Simulation summary

DFT (r2SCAN) gives Ta3WAs4 (Pm) a mass per unit volume of 12.20 g/cm³ and a mean nearest-neighbor separation of 2.559 angstrom. hybrid DFT (HSE06) gives Cu2AuInTiSe4 (P-42m) a mass per unit volume of 5.784 g/cm³, a mean nearest-neighbor separation of 2.508 angstrom, a lattice parameter along the a axis of 6.059 angstrom, a c of 6.276 angstrom and a mean bond length between the Au site and its 4 nearest neighbours of 2.699 angstrom. DFT (r2SCAN) gives TaSi3C2Ge2 (P-4m2) a mass per unit volume of 6.183 g/cm³, a mean nearest-neighbor separation of 2.109 angstrom, a lattice parameter along the a axis of 3.058 angstrom, a c of 12.48 angstrom and a mean bond length between the Ta site and its 8 nearest neighbours of 2.869 angstrom. HSE06+D3 predicts that CdIn2S4 (R-3m) has a mass per unit volume of 5.102 g/cm³, a mean nearest-neighbor separation of 2.589 angstrom, a lattice parameter along the a axis of 3.804 angstrom, a c of 36.64 angstrom and a mean bond length between the In site and its 6 nearest neighbours of 2.662 angstrom. Measurements on CdIn2S4 (spinel, Fd-3m) find a density of 4.93 g/cm³. DFT (r2SCAN) predicts that HfPdAgAl (P-42m) has a mass per unit volume of 10.29 g/cm³, a mean nearest-neighbor separation of 2.786 angstrom, a lattice parameter along the a axis of 6.379 angstrom and a c of 6.656 angstrom. DFT (r2SCAN) gives Ru (R-3m) a mass per unit volume of 12.35 g/cm³, a mean nearest-neighbor separation of 2.629 angstrom, a lattice parameter along the a axis of 2.703 angstrom, a c of 19.32 angstrom and a mean bond length between the Ru site and its 12 nearest neighbours of 2.679 angstrom. Experiment gives Ru (hexagonal close packed, P63/mmc) a density of 12.2 g/cm³. DFT (r2SCAN) gives PdNiCu3 (C2/c) a mass per unit volume of 9.868 g/cm³, a mean nearest-neighbor separation of 2.522 angstrom, a lattice parameter along the a axis of 4.453 angstrom, a unit-cell edge length b of 12.79 angstrom, a c of 4.459 angstrom and a β (conventional cell) of 109.5 °. DFT (r2SCAN) predicts that Ti5Al4 (P63/mcm) has a mass per unit volume of 3.955 g/cm³, a mean nearest-neighbor separation of 2.651 angstrom, a lattice parameter along the a axis of 7.870 angstrom, a c of 5.436 angstrom and a Ti-site bond distance averaged over the first neighbor shell of 2.877 angstrom. DFT (r2SCAN) gives In6AlGaP8 (Amm2) a mass per unit volume of 4.421 g/cm³, a mean nearest-neighbor separation of 2.444 angstrom, a lattice parameter along the a axis of 8.197 angstrom, a unit-cell edge length b of 8.192 angstrom, a c of 11.56 angstrom and a mean bond length between the P site and its 4 nearest neighbours of 2.509 angstrom. DFT (r2SCAN) gives Sc3VCo4 (R-3m) (remark: doubtful) a mass per unit volume of 5.976 g/cm³, a mean nearest-neighbor separation of 2.560 angstrom, a lattice parameter along the a axis of 4.357 angstrom, a c of 21.38 angstrom and a mean bond length between the Co site and its 14 nearest neighbours of 2.849 angstrom. DFT (r2SCAN) gives BaSnS3 (Cmcm) a mass per unit volume of 4.712 g/cm³, a mean nearest-neighbor separation of 2.702 angstrom, a lattice parameter along the a axis of 3.885 angstrom, a unit-cell edge length b of 13.13 angstrom, a c of 9.734 angstrom and a mean bond length between the Ba site and its 8 nearest neighbours of 3.204 angstrom. In experiments on BaSnS3 (monoclinic), the density is 4.14 g/cm³ (experimental). DFT-PBEsol gives Lu3O8 (P-62m) a mass per unit volume of 7.093 g/cm³, a mean nearest-neighbor separation of 2.058 angstrom, a lattice parameter along the a axis of 6.820 angstrom, a c of 3.795 angstrom and a mean bond length between the Lu site and its 6 nearest neighbours of 2.149 angstrom. DFT (r2SCAN) predicts that AuCuIn2 (P-6m2) has a mass per unit volume of 10.39 g/cm³, a mean nearest-neighbor separation of 2.770 angstrom, a lattice parameter along the a axis of 3.317 angstrom, a c of 8.224 angstrom and a mean bond length between the Au site and its 12 nearest neighbours of 3.104 angstrom. DFT (r2SCAN) gives α-Cr (+0.5% biaxial strain in the (001) plane) a mass per unit volume of 7.645 g/cm³, a mean nearest-neighbor separation of 2.448 angstrom, a distance from chromium to the closest atom in its first coordination shell of 2.448 angstrom, a first-shell Cr bond distance (max.) of 2.448 angstrom and an ε⊥ (normal to the (001) plane) of -0.287 %. Experiment gives unstrained Cr (Im-3m) a density of 7.18 g/cm³ (293 K). DFT (r2SCAN) gives ScAg2AsS4 (P2/m) a mass per unit volume of 5.020 g/cm³, a mean nearest-neighbor separation of 2.629 angstrom, a lattice parameter along the a axis of 6.534 angstrom, a unit-cell edge length b of 3.745 angstrom, a c of 6.646 angstrom and a β (conventional cell) of 109.3 °. DFT-PBEsol predicts that Mn2IrCo2NiAl2 (Imma) has a mass per unit volume of 9.225 g/cm³, a mean nearest-neighbor separation of 2.480 angstrom, a lattice parameter along the a axis of 5.891 angstrom, a unit-cell edge length b of 11.42 angstrom, a c of 5.699 angstrom and a mean bond length between the Ni site and its 8 nearest neighbours of 2.470 angstrom. DFT (r2SCAN) predicts that Ta7Cr (C2/m) has a mass per unit volume of 15.83 g/cm³, a mean nearest-neighbor separation of 2.740 angstrom, a lattice parameter along the a axis of 9.768 angstrom, a unit-cell edge length b of 4.601 angstrom, a c of 6.540 angstrom and a β (conventional cell) of 109.7 °. HSE06+D3 predicts that C3H12AlN (R3m) has a mass per unit volume of 0.930 g/cm³, a mean nearest-neighbor separation of 1.233 angstrom, a distance from nitrogen to the closest atom in its first coordination shell of 1.473 angstrom and a first-shell N bond distance (max.) of 1.473 angstrom. rev-vdW-DF2 predicts that MnAs2Se2 (P-3m1) has a mass per unit volume of 5.809 g/cm³, a mean nearest-neighbor separation of 2.428 angstrom, a lattice parameter along the a axis of 3.152 angstrom, a c of 12.05 angstrom and an As-site bond distance averaged over the first neighbor shell of 2.455 angstrom. r²SCAN+rVV10 predicts that TlCrO2Cl2 (Pmm2) (spins alternating (010) planes) has a mass per unit volume of 5.481 g/cm³ and a mean nearest-neighbor separation of 2.196 angstrom. hybrid DFT (HSE06) predicts that Sn6SSeTe4 (Cm) has a mass per unit volume of 5.990 g/cm³, a mean nearest-neighbor separation of 2.927 angstrom, a lattice parameter along the a axis of 19.54 angstrom, a unit-cell edge length b of 4.375 angstrom, a c of 8.988 angstrom and a β (conventional cell) of 105.8 °. DFT (r2SCAN) predicts that SrCu2SiS4 (P-421m) has a mass per unit volume of 3.690 g/cm³, a mean nearest-neighbor separation of 2.357 angstrom, a lattice parameter along the a axis of 5.993 angstrom and a c of 9.297 angstrom. In experiments on SrCu2SiS4 (phase not stated), the density is 3.825 g/cm³ (X-ray density, trigonal). DFT (r2SCAN) predicts that HfZrIn6 (I4mm) has a mass per unit volume of 8.981 g/cm³ and a mean nearest-neighbor separation of 3.051 angstrom. DFT (r2SCAN) gives Co2MgSi (Fm-3m) a mass per unit volume of 6.314 g/cm³, a mean nearest-neighbor separation of 2.441 angstrom, a lattice parameter along the a axis of 5.637 angstrom and a mean bond length between the Mg site and its 8 nearest neighbours of 2.441 angstrom. DFT (r2SCAN) gives Fe5Sn (Cmmm) a mass per unit volume of 8.283 g/cm³, a mean nearest-neighbor separation of 2.520 angstrom, a lattice parameter along the a axis of 4.104 angstrom, a unit-cell edge length b of 12.07 angstrom, a c of 3.221 angstrom and a mean bond length between the Sn site and its 14 nearest neighbours of 2.789 angstrom. HSE06+D3 predicts that CH4N2O (P21/c) has a mass per unit volume of 1.398 g/cm³, a mean nearest-neighbor separation of 1.092 angstrom, a unit-cell edge length b of 6.317 angstrom, a c of 12.39 angstrom, a β (conventional cell) of 90.21 ° and an O-site bond distance averaged over the first neighbor shell of 1.220 angstrom. DFT (r2SCAN) predicts that Al6GaP4As3 (R3m) has a mass per unit volume of 3.208 g/cm³, a mean nearest-neighbor separation of 2.390 angstrom, a lattice parameter along the a axis of 3.930 angstrom, a c of 67.36 angstrom and a mean bond length between the Al site and its 4 nearest neighbours of 2.403 angstrom. DFT (r2SCAN) gives TlKS (Pnma) a mass per unit volume of 5.002 g/cm³, a mean nearest-neighbor separation of 2.950 angstrom, a lattice parameter along the a axis of 7.293 angstrom, a unit-cell edge length b of 4.831 angstrom, a c of 10.38 angstrom and a mean bond length between the Tl site and its 11 nearest neighbours of 3.551 angstrom. DFT-PBEsol gives MnBr2 (P4/nbm) a mass per unit volume of 4.849 g/cm³, a mean nearest-neighbor separation of 2.562 angstrom, a lattice parameter along the a axis of 6.747 angstrom, a c of 6.462 angstrom and a mean bond length between the Br site and its 3 nearest neighbours of 2.754 angstrom. In the lab, MnBr2 (hexagonal, P-3m1) shows a density of 4.39 g/cm³. DFT-PBEsol gives KU2S6 (Immm) a mass per unit volume of 5.874 g/cm³, a mean nearest-neighbor separation of 2.660 angstrom, a lattice parameter along the a axis of 3.800 angstrom, a unit-cell edge length b of 5.113 angstrom, a c of 20.59 angstrom and a mean bond length between the S site and its 4 nearest neighbours of 2.665 angstrom. DFT (r2SCAN) predicts that Mo3Rh (Pm-3n) has a mass per unit volume of 10.62 g/cm³, a mean nearest-neighbor separation of 2.554 angstrom, a lattice parameter along the a axis of 4.962 angstrom and a mean bond length between the Rh site and its 12 nearest neighbours of 2.774 angstrom. r²SCAN+rVV10 gives PdP2F12 (P-1) a mass per unit volume of 3.812 g/cm³, a mean nearest-neighbor separation of 1.649 angstrom, a lattice parameter along the a axis of 4.922 angstrom, a unit-cell edge length b of 5.021 angstrom, a c of 8.061 angstrom and a mean bond length between the P site and its 6 nearest neighbours of 1.636 angstrom.